{"formula": "CdLiNbPt", "sg": "F-43m", "xc": "DFT (PBEsol)", "E_f [eV atom⁻¹]": -0.3}